Computed values

According to HSE06, H_O in a-InGaZnO₄ (cooling rate 3 K/ps) (mean over 3 sites with 1 In + 1 Ga + 2 Zn around the site, Fermi level at the conduction band minimum, against ½O2 and ½H2) (remark: a learned potential made the glass; not checked against measurements; some of its traps are shallow in r2SCAN, and may ionise in a larger cell) has a formation energy at charge -1 of 4.95 eV.
At the ωB97M-V with measured sublimation enthalpies and rev-vdW-DF2's formation energy of the solid level, the reaction Co(CH2CHCH2)(CO)3(g) + 2 SiH3N(CH3)2(g) → CoSi2(s) + 2 CH3NCH2(g) + 3/2 C2H2(g) + 3 CO(g) + 5 H2(g) (remark: this method missed its lab check) shows an enthalpy of reaction at 298 K of 4.23 eV.
According to ωB97M-V//r2SCAN+rVV10, the reaction In(acac)* + 2 F* → In vacancy + InF2(acac)(g) at a top In atom (originally bonded to 6 F) on InF3(01-12) (1.17 nm² cell) (remark: not checked against measurements) has an E_des of the etch product of 4.37 eV.
At the HSE06 level, Ti in an interstitial position (Tiᵢ) in β-N₄Si₃ (charge 0, spin 1, about Ci symmetry, nucleus: Si with 4 N at 1.72 to 1.75 Å, 2.8 Å from the atom with the most spin, mean of 2 alike) (remark: this charge is never the stable one; the isotropic part lacks core polarization) shows a ²⁹Si principal hyperfine coupling constant (smallest in magnitude) of 0.23 MHz, a median-magnitude eigenvalue of A(²⁹Si) of 0.86 MHz and a largest-magnitude principal value of the ²⁹Si hyperfine tensor of -2.98 MHz.